Ga4Al2PAs5 in Pm, neutral vacant Ga site (site 2 of 4), 24-atom supercell by GGA-PBEsol -> average nearest-neighbor outward relaxation at the defect site -0.337 Å, greatest distance moved by any host atom 0.599 Å
Y3MoC3 in Cmcm, neutral vacant Mo site, 28-atom supercell by r²SCAN -> average nearest-neighbor outward relaxation at the defect site 0.271 Å, greatest distance moved by any host atom 0.303 Å
Cs2PdHgBr6 in I4/mmm, neutral Pd vacancy, 40-atom cell by r²SCAN -> average nearest-neighbor outward relaxation at the defect site 0.635 Å, greatest distance moved by any host atom 0.635 Å
Mo4S2Se5Te in Pm, neutral Se-on-S antisite defect (site 2 of 2), 24-atom supercell by r²SCAN+D3(BJ) -> average nearest-neighbor outward relaxation at the defect site 0.025 Å, greatest distance moved by any host atom 0.033 Å
CdHg3Te4 in R3m, neutral Cd-on-Te antisite defect (site 4 of 4), 32-atom supercell by r²SCAN -> average nearest-neighbor outward relaxation at the defect site -0.008 Å, greatest distance moved by any host atom 0.235 Å
Ba2Pd4Zn3Ga in P-4m2, neutral Ga-on-Zn antisite defect (4-fold site), 30-atom supercell by r²SCAN -> average nearest-neighbor outward relaxation at the defect site -0.030 Å, greatest distance moved by any host atom 0.048 Å
Rh2ZnIn5 in P4_2/m, neutral vacant Rh site, 32-atom supercell by r²SCAN -> average nearest-neighbor outward relaxation at the defect site -0.097 Å, greatest distance moved by any host atom 0.228 Å
AsSeCl in C2/m, neutral Cl-on-Se antisite defect, 36-atom supercell by rVV10 -> average nearest-neighbor outward relaxation at the defect site 0.133 Å, greatest distance moved by any host atom 0.365 Å
Pt3Pd5 in R-3m, neutral vacant Pt site, 32-atom supercell by r²SCAN -> average nearest-neighbor outward relaxation at the defect site -0.057 Å, greatest distance moved by any host atom 0.098 Å
Mg3Zn4S7 in Cm, neutral vacant Mg site (site 1 of 3), 42-atom supercell by r²SCAN -> average nearest-neighbor outward relaxation at the defect site -0.014 Å, greatest distance moved by any host atom 0.068 Å
Cs2N3Br in P4/mbm, neutral vacant Cs site, 24-atom supercell by r²SCAN -> average nearest-neighbor outward relaxation at the defect site 0.187 Å, greatest distance moved by any host atom 0.456 Å
Ga3BN2As2 in Cm, neutral N-on-B antisite defect, 32-atom supercell by r²SCAN (remark: doubtful: the result may have an error that comes from the set-up or the analysis) -> average nearest-neighbor outward relaxation at the defect site 0.159 Å
Ag9Ga2Sn in P4/mmm, neutral vacant Ga site, 24-atom supercell by r²SCAN -> average nearest-neighbor outward relaxation at the defect site -0.016 Å, greatest distance moved by any host atom 0.072 Å
HfNbIn in I4mm, neutral Nb-on-In antisite defect, 27-atom supercell by r²SCAN -> average nearest-neighbor outward relaxation at the defect site -0.036 Å, greatest distance moved by any host atom 0.161 Å
Na2LiRhH6 in P-3m1, neutral vacant Li site, 60-atom supercell by r²SCAN -> average nearest-neighbor outward relaxation at the defect site -0.080 Å, greatest distance moved by any host atom 0.105 Å
Ga8Se3S5 in P1, neutral vacant Ga site (site 2 of 8), 32-atom supercell by r²SCAN+D3(BJ) -> average nearest-neighbor outward relaxation at the defect site -0.195 Å, greatest distance moved by any host atom 1.426 Å